First-principles data

formula  symmetry  case  method  remark  result
Sc2Pd2Ge  C2/c  -  r²SCAN  -  lattice constant a 9.147 Å; lattice constant b 5.828 Å; lattice constant c 7.056 Å
BaSrSn2Se4  P2/m  I-for-Se substitution (next to 1 Ba, 3 Sn and 2 Sr), 1 in 16  PBEsol  -  lattice constant a 7.813 Å; lattice constant b 4.430 Å; lattice constant c 7.486 Å; mean distance from the doped site to its 6 nearest neighbours 3.345 Å; change in volume per atom 2.417 %
Hf3Zr3FeBi2  P31m  Na-for-Zr substitution, 1 in 9  r²SCAN  -  lattice constant a 7.795 Å; lattice constant c 3.748 Å; mean distance from the doped site to its 13 nearest neighbours 3.336 Å; change in volume per atom 1.575 %
post-titanite CaGe2O5  -  Ni-for-Ge substitution (6-fold site), 1 in 8  HSE06  -  lattice constant a 7.326 Å; lattice constant b 8.265 Å; lattice constant c 5.692 Å; mean distance from the doped site to its 6 nearest neighbours 1.875 Å; change in volume per atom -0.779 %
W3MoO12  Pmm2  V substituting for W (site 2 of 2), 1 in 6  r²SCAN  -  lattice constant a 5.289 Å; lattice constant b 10.56 Å; lattice constant c 3.992 Å; mean distance from the doped site to its 5 nearest neighbours 1.822 Å; change in volume per atom -0.665 %
Pd3NiZn2  Cmmm  -  PBEsol  -  lattice constant a 4.224 Å; lattice constant b 12.68 Å; lattice constant c 5.953 Å; density 10.60 g/cm³; mean distance to the nearest neighbour 2.563 Å; shortest distance between two atoms 2.543 Å
Ba2Rh  P4_2/mnm  -  r²SCAN  -  lattice constant a 7.249 Å; lattice constant c 4.665 Å
Ni5Cu3In4  P3m1  Cd-for-In substitution (next to 3 Cu, 3 In and 8 Ni), 1 in 12  r²SCAN  -  lattice constant a 4.253 Å; lattice constant c 10.60 Å; mean distance from the doped site to its 14 nearest neighbours 2.806 Å; change in volume per atom -0.156 %
CaRh6Ge3Sb  P-6m2  In-for-Ge substitution, 1 in 9  r²SCAN  -  lattice constant a 7.339 Å; lattice constant c 3.860 Å; mean distance from the doped site to its 6 nearest neighbours 2.661 Å; change in volume per atom 1.478 %
Ga4Al2P5As  P3m1  Si-for-Al substitution (next to 3 As and 1 P), 1 in 6  r²SCAN  -  lattice constant a 3.872 Å; lattice constant c 19.08 Å; mean distance from the doped site to its 4 nearest neighbours 2.334 Å; change in volume per atom -0.348 %
AgCuHgSnS4  I-4  -  r²SCAN  -  lattice constant a 5.740 Å; lattice constant c 11.14 Å
Ni4AgAl5  P4/mmm  -  r²SCAN  -  lattice constant a 2.881 Å; lattice constant c 15.19 Å; density 6.289 g/cm³; mean distance to the nearest neighbour 2.506 Å; shortest distance between two atoms 2.461 Å
Tl3BS3  P21/m  Br substituting for S (site 2 of 2), 1 in 12  rVV10  -  lattice constant a 5.388 Å; lattice constant b 9.918 Å; lattice constant c 6.836 Å; mean distance from the doped site to its nearest neighbour 2.118 Å; change in volume per atom 0.419 %
YTlGeBr6  P312  -  HSE06  -  lattice constant a 7.279 Å; lattice constant c 7.336 Å
bixbyite indium oxide  -  Ag-for-In substitution (site 1 of 2), 1 in 16  r²SCAN  -  lattice constant a 10.16 Å; mean distance from the doped site to its 6 nearest neighbours 2.200 Å; change in volume per atom -0.033 %
MgPtIn4  I4/mcm  Co-for-Pt substitution, 1 in 4  r²SCAN  -  lattice constant a 6.888 Å; lattice constant c 11.04 Å; mean distance from the doped site to its 10 nearest neighbours 2.787 Å; change in volume per atom -1.365 %
MnCo2Al  Fm-3m  Sb-for-Mn substitution, 1 in 8  PBEsol  -  lattice constant a 5.670 Å; mean distance from the doped site to its 8 nearest neighbours 2.490 Å; change in volume per atom 2.449 %
ZnIn3AsSe4  P1  -  r²SCAN  -  lattice constant a 5.865 Å; lattice constant b 7.154 Å; lattice constant c 7.196 Å
In2ZrSe3  P2_1/m  S-for-Se substitution (3-fold site), 1 in 12  r2SCAN+rVV10  -  lattice constant a 8.053 Å; lattice constant b 3.843 Å; lattice constant c 10.51 Å; mean distance from the doped site to its 3 nearest neighbours 2.616 Å; change in volume per atom -0.720 %
AuGa  Pnma  Si-for-Ga substitution, 25% Si  r²SCAN  -  lattice constant a 6.373 Å; lattice constant b 3.559 Å; lattice constant c 6.245 Å; mean distance from the doped site to its 8 nearest neighbours 2.740 Å; change in volume per atom -0.190 %
Pt5PbSi  P4/mmm  Ga substituting for Si, 1 in 4  r²SCAN  -  lattice constant a 4.001 Å; lattice constant c 7.237 Å; mean distance from the doped site to its 8 nearest neighbours 2.513 Å; change in volume per atom 0.611 %
NbW3S8  Pm  -  r2SCAN+D3(BJ)  -  lattice constant a 6.347 Å; lattice constant b 3.217 Å; lattice constant c 11.09 Å; density 6.871 g/cm³; mean distance to the nearest neighbour 2.406 Å; β of the conventional cell 106.0 °
Y5Au4Al  P4/mmm  -  r²SCAN  -  lattice constant a 3.593 Å; lattice constant c 17.95 Å; density 9.023 g/cm³; mean distance to the nearest neighbour 3.094 Å; shortest distance between two atoms 3.070 Å
Ca2ScPd4Ge3  P-4m2  Sb-for-Ge substitution (8-fold site), 16.7% Sb  r²SCAN  doubtful: the k-mesh, or the interpolation on it, may be too coarse  lattice constant a 4.206 Å; lattice constant c 11.11 Å; mean distance from the doped site to its 8 nearest neighbours 2.874 Å